Crystal; Symmetry; System; Method; Remark; Result
CdC₇H₂O₆·3H₂O; P1, #1; -; r2SCAN meta-GGA; signs depend on the cell's orientation; "piezoelectric strain coefficient (d21) 2.5 pC/N; piezoelectric strain coefficient (d22) 4.3 pC/N; piezoelectric strain coefficient (d23) -5.0 pC/N; piezoelectric strain coefficient (d24) 6.2 pC/N; piezoelectric strain coefficient (d25) 1.1 pC/N; piezoelectric strain coefficient (d26) 3.0 pC/N"
germanium(IV) sulfide; I4̄2d, #122; at 300 K; r2SCAN meta-GGA; -; "lattice thermal conductivity (a) 6.5 W/(m K); lattice thermal conductivity (b) 6.5 W/(m K); lattice thermal conductivity (c) 9.0 W/(m K)"
Sn2SeS3; Cm; -; r2SCAN and r2SCAN+rVV10; -; "refractive indices for light polarised (at θ = 62° from z and φ = 0° from x) 2.380; refractive indices for light polarised (along c) 2.837; refractive indices for light polarised (along b) 2.846"
cooperite (platinum monosulfide); -; -; r2SCAN with spin–orbit coupling; The undoped crystal's own electrons and holes change the coefficient by 10 μV/K or more up to 10¹⁸ per cm³ at 600 K and up to 10¹⁹ at 900 K, and the second set's often at heavier doping and lower temperature too. Those values, of which some even have their sign reversed, hang on the gap, and on giving electrons and holes the same relaxation time. r2SCAN usually makes a gap too narrow. HSE06 gives these bands a gap of 1.48 eV; "undoped Seebeck coefficient (600 K) -96 μV/K; undoped Seebeck coefficient (900 K) -118 μV/K"
NiPt(BO₃)₂; R3̄, #148; -; r2SCAN+U; -; "rms displacement along one axis at 298 K (Ni) 0.061 Å; rms displacement along one axis at 298 K (Pt) 0.046 Å; rms displacement along one axis at 298 K (B) 0.063 Å; rms displacement along one axis at 298 K (O) 0.068 Å"
AuIn5S8; F-43m; -; r2SCAN meta-GGA; -; "mean phonon frequency 183 cm-1; Debye temperature of the mean phonon frequency 351 K; widest phonon gap 0 cm-1; zero point energy 34.0 meV/atom; isochoric specific heat at 298 K 0.314 J/(g K)"
BaNiCr2O8; R-3; at 300 K; r2SCAN+U; -; "lattice thermal conductivity (a) 3.1 W/(m K); lattice thermal conductivity (b) 3.1 W/(m K); lattice thermal conductivity (c) 1.9 W/(m K)"
SrRuOsO₆; P312, #149; at 300 K; r2SCAN meta-GGA; -; "lattice thermal conductivity (a) 6.4 W/(m K); lattice thermal conductivity (b) 6.4 W/(m K); lattice thermal conductivity (c) 3.1 W/(m K)"